Computed values

## Ca-Ta-Ir compound CaTa₂Ir₂ [I4/mmm]
r2SCAN results
remark: metallic, and in good metals electrons carry most of the heat
Pugh's ratio B/G: 2.75
longitudinal wave speed cL: 4.36 km s⁻¹
transverse acoustic velocity: 2.16 km s⁻¹
average speed of sound: 2.42 km s⁻¹
Debye temperature θD: 263 K
lower limit of lattice thermal conductivity: 0.64 W m-1 K-1

## Heusler SnZrCo₂ [Fm-3m]
r2SCAN results
elastic constant C11: 255 GPa
elastic constant C12: 116 GPa
elastic constant C44: 102 GPa

## FeInF₅ (iron indium fluoride) [Immm]
r2SCAN+U results
energy above the hull (EAH): 88 meV/atom
mass density: 4.17 g/cc

## Pd5CuAl6 [Cmmm]
r2SCAN results
bulk modulus: 165 GPa

## Sc2RuSi2 [P4/mbm]
r2SCAN results
Sc 3d partial density of states at the Fermi level per eV per Sc atom: 0.56
Ru 4d partial density of states at the Fermi level per eV per Ru atom: 0.68
Si 3p partial density of states at the Fermi level per eV per Si atom: 0.12

## C18H28N4O8 [P-1]
r2SCAN+rVV10 results
elastic constant C45: -13.1 GPa
elastic constant C46: -4.3 GPa
elastic constant C56: 2.8 GPa

## Gd₆OsO₁₂ (gadolinium osmium oxide) [R-3]
r2SCAN shifted to the HSE06 gap results
calculated offset of the absorption onset above the band gap: 0.03 eV
direct absorption onset at α = 10 μm⁻¹: 1.63 eV
coefficient of direct absorption for 589 nm light: 0.00 per μm
ideal PCE at 0.5 μm absorber thickness (direct transitions only): 21.9 %

## La₂CoCuN (lanthanum cobalt copper nitride) [P4/mmm]
r2SCAN results
copper 3d occupation number per atom: 9.7
Cu 3d-band center vs. EF (occupied states): -3.07 eV
nitrogen 2p occupation number per atom: 4.1
N 2p-band center vs. EF (occupied states): -4.30 eV